Simulation summary

compound	space group	system	functional	remark	result
monoclinic Ga2O3	-	S(O) defect, defect charge +4, O site with CN = 3, host d(O–Ga) = 1.84–1.94 Å	r2SCAN	metastable, as the same atoms form a lower defect	Bader charge of Ga (one atom 2.9 Å from the defect's centre) 1.95 e; Bader charge of O (one atom 2.9 Å from the defect's centre) -1.26 e; Bader charge of O (one atom 3.0 Å from the defect's centre) -1.29 e; Bader charge of O (one atom 3.1 Å from the defect's centre) -1.29 e; Bader charge of Ga (one atom 3.1 Å from the defect's centre) 1.91 e; Bader charge of O (one atom 3.2 Å from the defect's centre) -1.26 e
GaAs	-	Ga(As)-O(As) associate, charge +1, atom: Ga with 4 Ga at 2.38 to 2.65 Å, part of the defect	r2SCAN	the ground state's spin is unsure	Bader charge of Ga (ground state) 0.00 e
IrSi	#62	Ga(i) diffusion, cell setting with b < a < c	r2SCAN	-	Bader charge of Ga (at the transition state) 0.51 e; magnetic moment of Ga (at the transition state) 0 μB; relaxation volume (at the transition state) 17.7 Å³; shortest Ga-Si distance (at the transition state) 2.32 Å; shortest Ga-Ir distance (at the transition state) 2.47 Å
Mo	#229	(100) cleavage with Ga replacing Mo atoms at the fracture plane, Γ_Ga = 2.52 nm⁻² (1 per 4 primitive 2D cells), cell charge q = 0, cut between atomic planes spaced by 1.58 Å, post-cleavage state with Ga on the geometry-optimized surface	r2SCAN	r2SCAN probably overstates the clean faces' magnetism	Bader charge of Ga -0.31 e; shortest Ga-Mo distance 2.719 Å; height of Ga above the outermost host atom 0.17 Å
4H-SiC	-	Cl(C)-Ga(Si) associate, 4H polytype, charge 0, on the Si site with 4 C at 1.89 to 1.90 Å and the C site with 4 Si at 1.88 to 1.90 Å, atom: Ga with 3 C at 1.93 to 1.94 Å and 1 Cl at 2.35 Å, part of the defect	r2SCAN	-	Bader charge of Ga (ground state) 1.26 e
V2N	P-31m	Ga migration by the vacancy mechanism, on V's site, paired with a vacancy of V	r2SCAN	-	Bader charge of Ga (at the transition state) 0.25 e; magnetic moment of Ga (at the transition state) 0 μB; relaxation volume (at the transition state) 2.3 Å³; shortest Ga-N distance (at the transition state) 2.10 Å; shortest Ga-V distance (at the transition state) 2.58 Å
an extra Ga atom in amorphous TiN	-	relaxed from the largest voids, mean over sites	r2SCAN	a learned potential made the glass	Bader charge of Ga (at the easiest hop's saddle) -0.12 e; Bader volume of Ga (at the easiest hop's saddle) 16.4 Å³; magnetic moment of Ga (at the easiest hop's saddle) 0 μB; distance from Ga to its nearest atom (at the easiest hop's saddle) 2.12 Å
Ga-for-Ru substitution in amorphous Ru46W28N26	-	averaged over sites	r2SCAN	a learned potential made the glass	Bader charge of Ga 0.53 e; Bader volume of Ga 11.3 Å³; magnetic moment of Ga 0 μB; distance from Ga to its nearest atom 2.13 Å
wurtzite GaN	P63mc	P on N's site next to interstitial Be, charge +2, atom: Ga with 3 N at 1.89 to 2.03 Å, 1 P at 2.20 Å and 1 Be at 2.59 Å, 2.2 Å from the defect	r2SCAN	-	Bader charge of Ga (ground state) 1.41 e; change in the Bader charge of Ga (from the perfect crystal) -0.20 e